Simulation summary

When Co3Ir (space group No. 194) is calculated with DFT (r2SCAN), the net magnetization is 1.60 T and the spin polarization at the Fermi level is -59 %. When MnCo6As4 (space group No. 187) is calculated with DFT (r2SCAN), the net magnetization is 0.63 T and the spin polarization at the Fermi level is 0.0 %.